Calculated properties

[DFT-r2SCAN] MnMo7 [P4/mmm], +1.6% biaxial strain in the (100) plane, other dimensions held: net spin moment = 0.27 μ_B/atom
[PET-OMat-S+D3(BJ) (machine-learned potential)] CIN [Pmmn, no. 59], under 1.5 GPa pressure (remark: doubtful: it relaxed to a cell whose proportions differ from the given one's by over 8%): volume = 22.5 Å³/atom
[QSGW] GaBN2 [P-6m2, no. 187], under 4 GPa pressure: calculated band-gap energy = 3.30 eV
[DFT (LDA)] NaHg2LaP2 [P-3m1] (remark: doubtful: it includes the strain energy of another functional's geometry): enthalpy of formation = -0.44 eV atom⁻¹
[DFT-PBEsol] Zr2PbB [R-3m, no. 166], in the unit cell of Zr2GaB: calculated band-gap energy = 0.00 eV
[AM05] MnFe3S4 [P-42m, no. 111]: net spin moment = 0.13 μ_B/atom
[PET-OMat-S (machine-learned potential)] ordered TiSe0.75S0.25 [C2, no. 5], in the unit cell of Zr4Se3S: GH = 45.68 GPa, Hill Young's modulus EH = 107.3 GPa, Poisson's ratio (Voigt–Reuss–Hill average) = 0.175, isotropic aggregate VP = 4.888 km/s, shear sound speed (polycrystalline) = 3.067 km/s, elastic Debye temperature θD = 372.4 K
[WC] NbMoSi [Pnma, no. 62]: DOS near EF (about ±0.4 eV) = 0.690 states/eV per atom